Calculations on LuCuAs2 in #129 (r2SCAN structure) with r2SCAN + Boltzmann transport with a constant relaxation time (remark: this method missed its lab check on Hall coefficients for a constant mean free path; the mean Hall coefficient's sign depends on the scattering that is assumed; so anisotropic that a polycrystal's value can lie far from the mean) yield an ordinary R_H (B ∥ a, B → 0, 295 K) of -11.4 ×10⁻¹⁰ m³/C, a low-field ordinary Hall coefficient R_H at 295 K for B ∥ c of 0.310 ×10⁻¹⁰ m³/C and a directional mean of the ordinary Hall coefficient for ω_cτ ≪ 1 at 295 K (R_H < 0 for electrons) of -7.50 ×10⁻¹⁰ m³/C.

With r2SCAN + Boltzmann transport with a constant relaxation time, we obtain for CaPdSn2 in Cmcm (r2SCAN structure, axes a < c < b) (remark: this method missed its lab check on Hall coefficients for a constant mean free path; a component's sign depends on the scattering that is assumed) an ordinary R_H (B ∥ a, B → 0, 295 K) of 1.93 ×10⁻¹⁰ m³/C, a low-field ordinary Hall constant at 295 K for a field applied along the b direction (positive if hole-like) of 3.72 ×10⁻¹⁰ m³/C, a low-field ordinary Hall coefficient R_H at 295 K for B ∥ c of 4.69 ×10⁻¹⁰ m³/C and a directional mean of the ordinary Hall coefficient for ω_cτ ≪ 1 at 295 K (R_H < 0 for electrons) of 3.44 ×10⁻¹⁰ m³/C.

With r2SCAN + Boltzmann transport with a constant relaxation time, we obtain for LiPt2 in Fd-3m (r2SCAN structure) (remark: this method missed its lab check on Hall coefficients for a constant mean free path) an ordinary low-field Hall coefficient R_H at 295 K (negative for electrons) of 1.96 ×10⁻¹⁰ m³/C.

Calculations on Pt2Si3 in #194 (r2SCAN structure) with r2SCAN + Boltzmann transport with a constant relaxation time (remark: this method missed its lab check on Hall coefficients for a constant mean free path) yield an ordinary R_H (B ∥ a, B → 0, 295 K) of 3.72 ×10⁻¹⁰ m³/C, a low-field ordinary Hall coefficient R_H at 295 K for B ∥ c of 1.40 ×10⁻¹⁰ m³/C and a directional mean of the ordinary Hall coefficient for ω_cτ ≪ 1 at 295 K (R_H < 0 for electrons) of 2.94 ×10⁻¹⁰ m³/C.

With HSE06 + Boltzmann transport with a constant relaxation time, we obtain for MgRh6As4 in #187 (r2SCAN structure) (remark: the same calculation in r2SCAN missed its lab check on Hall coefficients for a constant mean free path) an ordinary R_H (B ∥ a, B → 0, 295 K) of 1.70 ×10⁻¹⁰ m³/C, a low-field ordinary Hall coefficient R_H at 295 K for B ∥ c of 3.18 ×10⁻¹⁰ m³/C and a directional mean of the ordinary Hall coefficient for ω_cτ ≪ 1 at 295 K (R_H < 0 for electrons) of 2.19 ×10⁻¹⁰ m³/C.

Calculations on SrNi2As2 in #139 (r2SCAN structure) with HSE06 + Boltzmann transport with a constant mean free path (remark: the same calculation in r2SCAN missed its lab check; so anisotropic that a polycrystal's value can lie far from the mean) yield an ordinary R_H (B ∥ a, B → 0, 295 K) of -0.053 ×10⁻¹⁰ m³/C, a low-field ordinary Hall coefficient R_H at 295 K for B ∥ c of -0.152 ×10⁻¹⁰ m³/C and a directional mean of the ordinary Hall coefficient for ω_cτ ≪ 1 at 295 K (R_H < 0 for electrons) of -0.086 ×10⁻¹⁰ m³/C.

With HSE06 + Boltzmann transport with a constant relaxation time, we obtain for high-temperature LaIr2Si2 (r2SCAN structure) (remark: the same calculation in r2SCAN missed its lab check on Hall coefficients for a constant mean free path; so anisotropic that a polycrystal's value can lie far from the mean) an ordinary R_H (B ∥ a, B → 0, 295 K) of 6.38 ×10⁻¹⁰ m³/C, a low-field ordinary Hall coefficient R_H at 295 K for B ∥ c of -0.093 ×10⁻¹⁰ m³/C and a directional mean of the ordinary Hall coefficient for ω_cτ ≪ 1 at 295 K (R_H < 0 for electrons) of 4.22 ×10⁻¹⁰ m³/C.

Calculations on CaPdSn in #62 (r2SCAN structure, axes b < a < c) with r2SCAN+SOC + Boltzmann transport with a constant mean free path (remark: the same calculation in r2SCAN missed its lab check) yield an ordinary R_H (B ∥ a, B → 0, 295 K) of 1.40 ×10⁻¹⁰ m³/C, a low-field ordinary Hall constant at 295 K for a field applied along the b direction (positive if hole-like) of -4.11 ×10⁻¹⁰ m³/C, a low-field ordinary Hall coefficient R_H at 295 K for B ∥ c of -4.86 ×10⁻¹⁰ m³/C and a directional mean of the ordinary Hall coefficient for ω_cτ ≪ 1 at 295 K (R_H < 0 for electrons) of -2.52 ×10⁻¹⁰ m³/C.

Calculations on YRhIn in P-62m (r2SCAN structure) with PBEsol + Boltzmann transport with a constant relaxation time (remark: the same calculation in r2SCAN missed its lab check on Hall coefficients for a constant mean free path; so anisotropic that a polycrystal's value can lie far from the mean) yield an ordinary R_H (B ∥ a, B → 0, 295 K) of -0.908 ×10⁻¹⁰ m³/C, a low-field ordinary Hall coefficient R_H at 295 K for B ∥ c of -8.62 ×10⁻¹⁰ m³/C and a directional mean of the ordinary Hall coefficient for ω_cτ ≪ 1 at 295 K (R_H < 0 for electrons) of -3.48 ×10⁻¹⁰ m³/C.

Calculations on LiCa2Ge3 in #58 (r2SCAN structure, axes c < a < b) with r2SCAN+SOC + Boltzmann transport with a constant relaxation time (remark: the same calculation in r2SCAN missed its lab check on Hall coefficients for a constant mean free path; so anisotropic that a polycrystal's value can lie far from the mean; numerically unsure, as it hardly conducts in one direction) yield an ordinary R_H (B ∥ a, B → 0, 295 K) of 4.20 ×10⁻¹⁰ m³/C, a low-field ordinary Hall constant at 295 K for a field applied along the b direction (positive if hole-like) of 12.9 ×10⁻¹⁰ m³/C, a low-field ordinary Hall coefficient R_H at 295 K for B ∥ c of 11.7 ×10⁻¹⁰ m³/C and a directional mean of the ordinary Hall coefficient for ω_cτ ≪ 1 at 295 K (R_H < 0 for electrons) of 9.60 ×10⁻¹⁰ m³/C.

Calculations on B2 ScAg in #221 (r2SCAN structure) with r2SCAN+SOC + Boltzmann transport with a constant relaxation time (remark: the same calculation in r2SCAN missed its lab check on Hall coefficients for a constant mean free path) yield an ordinary low-field Hall coefficient R_H at 295 K (negative for electrons) of 0.445 ×10⁻¹⁰ m³/C.

With r2SCAN + Boltzmann transport with electron-phonon scattering, we obtain for HfAg in #129 (remark: this method missed its lab check on Hall coefficients for a constant mean free path) an ordinary R_H (B ∥ a, B → 0, 295 K) of 1.11 ×10⁻¹⁰ m³/C, a low-field ordinary Hall coefficient R_H at 295 K for B ∥ c of 0.697 ×10⁻¹⁰ m³/C, a directional mean of the ordinary Hall coefficient for ω_cτ ≪ 1 at 295 K (R_H < 0 for electrons) of 0.971 ×10⁻¹⁰ m³/C and a μ_Hall (295 K, e-ph scattering only, from direction-averaged quantities) of 5.8 cm2/V·s.

With r2SCAN+SOC + Boltzmann transport with a constant relaxation time, we obtain for Sc5Sn3 in #193 (r2SCAN structure) (remark: the same calculation in r2SCAN missed its lab check on Hall coefficients for a constant mean free path; a component's sign depends on the scattering that is assumed) an ordinary R_H (B ∥ a, B → 0, 295 K) of -9.44 ×10⁻¹⁰ m³/C, a low-field ordinary Hall coefficient R_H at 295 K for B ∥ c of 2.59 ×10⁻¹⁰ m³/C and a directional mean of the ordinary Hall coefficient for ω_cτ ≪ 1 at 295 K (R_H < 0 for electrons) of -5.43 ×10⁻¹⁰ m³/C.

With LAK + Boltzmann transport with a constant mean free path, we obtain for PdSn4 in #68 (r2SCAN structure, axes c < a < b) (remark: the same calculation in r2SCAN missed its lab check; the mean Hall coefficient's sign depends on the scattering that is assumed) an ordinary R_H (B ∥ a, B → 0, 295 K) of -2.92 ×10⁻¹⁰ m³/C, a low-field ordinary Hall constant at 295 K for a field applied along the b direction (positive if hole-like) of 2.31 ×10⁻¹⁰ m³/C, a low-field ordinary Hall coefficient R_H at 295 K for B ∥ c of -1.45 ×10⁻¹⁰ m³/C and a directional mean of the ordinary Hall coefficient for ω_cτ ≪ 1 at 295 K (R_H < 0 for electrons) of -0.686 ×10⁻¹⁰ m³/C.

Calculations on Mg3Ir in P63/mmc (r2SCAN structure) with LAK + Boltzmann transport with a constant mean free path (remark: the same calculation in r2SCAN missed its lab check) yield an ordinary R_H (B ∥ a, B → 0, 295 K) of 1.12 ×10⁻¹⁰ m³/C, a low-field ordinary Hall coefficient R_H at 295 K for B ∥ c of 1.38 ×10⁻¹⁰ m³/C and a directional mean of the ordinary Hall coefficient for ω_cτ ≪ 1 at 295 K (R_H < 0 for electrons) of 1.20 ×10⁻¹⁰ m³/C.

Calculations on Chevrel phase InMo6Se8 in R-3 (r2SCAN structure) with HSE06 + Boltzmann transport with a constant relaxation time (remark: the same calculation in r2SCAN missed its lab check on Hall coefficients for a constant mean free path; a component's sign depends on the scattering that is assumed) yield an ordinary R_H (B ∥ a, B → 0, 295 K) of 0.952 ×10⁻¹⁰ m³/C, a low-field ordinary Hall coefficient R_H at 295 K for B ∥ c of -1.54 ×10⁻¹⁰ m³/C and a directional mean of the ordinary Hall coefficient for ω_cτ ≪ 1 at 295 K (R_H < 0 for electrons) of 0.121 ×10⁻¹⁰ m³/C.

With HSE06 + Boltzmann transport with a constant mean free path, we obtain for δ′-Al3Li (r2SCAN structure) (remark: the same calculation in r2SCAN missed its lab check; the mean Hall coefficient's sign depends on the scattering that is assumed) an ordinary low-field Hall coefficient R_H at 295 K (negative for electrons) of -0.134 ×10⁻¹⁰ m³/C.

With HSE06 + Boltzmann transport with a constant relaxation time, we obtain for LiRhIn2 in #225 (r2SCAN structure) (remark: the same calculation in r2SCAN missed its lab check on Hall coefficients for a constant mean free path) an ordinary low-field Hall coefficient R_H at 295 K (negative for electrons) of 1.09 ×10⁻¹⁰ m³/C.

With HSE06 + Boltzmann transport with a constant mean free path, we obtain for NaSnS2 in #166 (r2SCAN structure) (remark: the same calculation in r2SCAN missed its lab check; the lattice has imaginary phonons at 295 K in one or more functionals; a component's sign depends on the scattering that is assumed; so anisotropic that a polycrystal's value can lie far from the mean) an ordinary R_H (B ∥ a, B → 0, 295 K) of 0.664 ×10⁻¹⁰ m³/C, a low-field ordinary Hall coefficient R_H at 295 K for B ∥ c of -3.70 ×10⁻¹⁰ m³/C and a directional mean of the ordinary Hall coefficient for ω_cτ ≪ 1 at 295 K (R_H < 0 for electrons) of -0.790 ×10⁻¹⁰ m³/C.

With HSE06 + Boltzmann transport with a constant relaxation time, we obtain for LaRuSi3 in I4mm (r2SCAN structure) (remark: the same calculation in r2SCAN missed its lab check on Hall coefficients for a constant mean free path) an ordinary R_H (B ∥ a, B → 0, 295 K) of 0.852 ×10⁻¹⁰ m³/C, a low-field ordinary Hall coefficient R_H at 295 K for B ∥ c of 1.82 ×10⁻¹⁰ m³/C and a directional mean of the ordinary Hall coefficient for ω_cτ ≪ 1 at 295 K (R_H < 0 for electrons) of 1.18 ×10⁻¹⁰ m³/C.

With LAK + Boltzmann transport with a constant relaxation time, we obtain for CaPdPb in #62 (r2SCAN structure, axes b < a < c) (remark: the same calculation in r2SCAN missed its lab check on Hall coefficients for a constant mean free path) an ordinary R_H (B ∥ a, B → 0, 295 K) of 0.429 ×10⁻¹⁰ m³/C, a low-field ordinary Hall constant at 295 K for a field applied along the b direction (positive if hole-like) of -3.99 ×10⁻¹⁰ m³/C, a low-field ordinary Hall coefficient R_H at 295 K for B ∥ c of -4.25 ×10⁻¹⁰ m³/C and a directional mean of the ordinary Hall coefficient for ω_cτ ≪ 1 at 295 K (R_H < 0 for electrons) of -2.60 ×10⁻¹⁰ m³/C.

Calculations on tetragonal PdO in #131 with RPBE + Boltzmann transport with electron-phonon scattering (remark: the same calculation in r2SCAN missed its lab check on Hall coefficients for a constant mean free path; it has a gap, or nearly one, in some functional, so may be no metal) yield an ordinary R_H (B ∥ a, B → 0, 295 K) of -2.44 ×10⁻¹⁰ m³/C, a low-field ordinary Hall coefficient R_H at 295 K for B ∥ c of 31.7 ×10⁻¹⁰ m³/C, a directional mean of the ordinary Hall coefficient for ω_cτ ≪ 1 at 295 K (R_H < 0 for electrons) of 8.93 ×10⁻¹⁰ m³/C and a μ_Hall (295 K, e-ph scattering only, from direction-averaged quantities) of 35 cm2/V·s.

With r2SCAN + Boltzmann transport with a constant relaxation time, we obtain for Y3Pd4 in #148 (r2SCAN structure) (remark: this method missed its lab check on Hall coefficients for a constant mean free path; the mean Hall coefficient's sign depends on the scattering that is assumed) an ordinary R_H (B ∥ a, B → 0, 295 K) of -1.72 ×10⁻¹⁰ m³/C, a low-field ordinary Hall coefficient R_H at 295 K for B ∥ c of 0.723 ×10⁻¹⁰ m³/C and a directional mean of the ordinary Hall coefficient for ω_cτ ≪ 1 at 295 K (R_H < 0 for electrons) of -0.903 ×10⁻¹⁰ m³/C.

Calculations on NbRuP in Pnma (r2SCAN structure, axes b < a < c) with r2SCAN+SOC + Boltzmann transport with a constant mean free path (remark: the same calculation in r2SCAN missed its lab check; so anisotropic that a polycrystal's value can lie far from the mean) yield an ordinary R_H (B ∥ a, B → 0, 295 K) of 11.9 ×10⁻¹⁰ m³/C, a low-field ordinary Hall constant at 295 K for a field applied along the b direction (positive if hole-like) of -6.14 ×10⁻¹⁰ m³/C, a low-field ordinary Hall coefficient R_H at 295 K for B ∥ c of -8.25 ×10⁻¹⁰ m³/C and a directional mean of the ordinary Hall coefficient for ω_cτ ≪ 1 at 295 K (R_H < 0 for electrons) of -0.822 ×10⁻¹⁰ m³/C.

Calculations on LaPt2Ge2 in P4/nmm (r2SCAN structure) with HSE06 + Boltzmann transport with a constant relaxation time (remark: the same calculation in r2SCAN missed its lab check on Hall coefficients for a constant mean free path; so anisotropic that a polycrystal's value can lie far from the mean) yield an ordinary R_H (B ∥ a, B → 0, 295 K) of 3.81 ×10⁻¹⁰ m³/C, a low-field ordinary Hall coefficient R_H at 295 K for B ∥ c of -1.09 ×10⁻¹⁰ m³/C and a directional mean of the ordinary Hall coefficient for ω_cτ ≪ 1 at 295 K (R_H < 0 for electrons) of 2.18 ×10⁻¹⁰ m³/C.

With r2SCAN + Boltzmann transport with a constant relaxation time, we obtain for BaPt5 in #191 (r2SCAN structure) (remark: this method missed its lab check on Hall coefficients for a constant mean free path; the mean Hall coefficient's sign depends on the scattering that is assumed; may not be converged) an ordinary R_H (B ∥ a, B → 0, 295 K) of 1.15 ×10⁻¹⁰ m³/C, a low-field ordinary Hall coefficient R_H at 295 K for B ∥ c of 3.25 ×10⁻¹⁰ m³/C and a directional mean of the ordinary Hall coefficient for ω_cτ ≪ 1 at 295 K (R_H < 0 for electrons) of 1.85 ×10⁻¹⁰ m³/C.

Calculations on CaPtSi in #198 (r2SCAN structure) with LAK + Boltzmann transport with a constant mean free path (remark: the same calculation in r2SCAN missed its lab check) yield an ordinary low-field Hall coefficient R_H at 295 K (negative for electrons) of 9.44 ×10⁻¹⁰ m³/C.

Calculations on Mg3Pd in #194 (r2SCAN structure) with HSE06 + Boltzmann transport with a constant relaxation time (remark: the same calculation in r2SCAN missed its lab check on Hall coefficients for a constant mean free path; a component's sign depends on the scattering that is assumed) yield an ordinary R_H (B ∥ a, B → 0, 295 K) of 0.048 ×10⁻¹⁰ m³/C, a low-field ordinary Hall coefficient R_H at 295 K for B ∥ c of 0.928 ×10⁻¹⁰ m³/C and a directional mean of the ordinary Hall coefficient for ω_cτ ≪ 1 at 295 K (R_H < 0 for electrons) of 0.341 ×10⁻¹⁰ m³/C.

With LAK + Boltzmann transport with a constant mean free path, we obtain for ZrSiTe in #129 (r2SCAN structure) (remark: the same calculation in r2SCAN missed its lab check; without dispersion, so weakly bound layers or chains may lie too far apart; so anisotropic that a polycrystal's value can lie far from the mean) an ordinary R_H (B ∥ a, B → 0, 295 K) of -13.8 ×10⁻¹⁰ m³/C, a low-field ordinary Hall coefficient R_H at 295 K for B ∥ c of 1.07 ×10⁻¹⁰ m³/C and a directional mean of the ordinary Hall coefficient for ω_cτ ≪ 1 at 295 K (R_H < 0 for electrons) of -8.82 ×10⁻¹⁰ m³/C.

With HSE06 + Boltzmann transport with a constant mean free path, we obtain for Ti2P in #189 (r2SCAN structure) (remark: the same calculation in r2SCAN missed its lab check) an ordinary R_H (B ∥ a, B → 0, 295 K) of -6.60 ×10⁻¹⁰ m³/C, a low-field ordinary Hall coefficient R_H at 295 K for B ∥ c of -1.90 ×10⁻¹⁰ m³/C and a directional mean of the ordinary Hall coefficient for ω_cτ ≪ 1 at 295 K (R_H < 0 for electrons) of -5.04 ×10⁻¹⁰ m³/C.

Calculations on AgCdSb in F-43m (r2SCAN structure) with LAK + Boltzmann transport with a constant relaxation time (remark: the same calculation in r2SCAN missed its lab check on Hall coefficients for a constant mean free path; without dispersion, so weakly bound layers or chains may lie too far apart; the mean Hall coefficient's sign depends on the scattering that is assumed) yield an ordinary low-field Hall coefficient R_H at 295 K (negative for electrons) of -3.19 ×10⁻¹⁰ m³/C.

With LAK + Boltzmann transport with a constant mean free path, we obtain for Ca5Si3 in #140 (r2SCAN structure) (remark: the same calculation in r2SCAN missed its lab check; the structure isn't fully relaxed; its Fermi surface is small, so slight doping could change this greatly; the mean Hall coefficient's sign depends on the scattering that is assumed) an ordinary R_H (B ∥ a, B → 0, 295 K) of 6.06 ×10⁻¹⁰ m³/C, a low-field ordinary Hall coefficient R_H at 295 K for B ∥ c of -122 ×10⁻¹⁰ m³/C and a directional mean of the ordinary Hall coefficient for ω_cτ ≪ 1 at 295 K (R_H < 0 for electrons) of -36.8 ×10⁻¹⁰ m³/C.